formula  space group  system  functional  result
tetragonal Ni2SSe  I-4m2, No. 119  -  GGA-PBEsol  electronic DOS in a window of about ±0.4 eV centered on the Fermi energy 0.713 states/eV per atom; energy relative to the P-4m2 ordering 16.89 meV atom⁻¹
tetragonal intermetallic Ti3Ru2Cu  I4/mmm, No. 139  I4/mmm order with 67% unlike pairs  LDA  electronic DOS in a window of about ±0.4 eV centered on the Fermi energy 0.724 states/eV per atom